CdLaSn in P63/mmc | r2SCAN | density: 7.304 g/cm^3 | mean nearest-neighbour distance: 3.046 Å | lattice parameter along the a axis: 4.901 Å | lattice constant c: 8.087 Å | average nearest-neighbor distance at the 3-coordinate Cd site: 2.830 Å
Ag2NiGeS4 in I-4 | r2SCAN | ΔH_f: -0.32 eV atom⁻¹
CdZnMgO3 in P1, triclinic | r2SCAN | static dielectric constant ε_0: 8.3
Os2MnV2 in I4mm, tetragonal | PBEsol | electronic density of states near the Fermi level (within about 0.4 eV): 1.009 states/eV per atom | maximum zone-centre phonon frequency ω_max of the modelled cell: 326.7 cm^-1 | excess enthalpy over a mechanical mixture of I4/mmm V2Mn3 and I4/mmm V2Os3: -50.39 meV per atom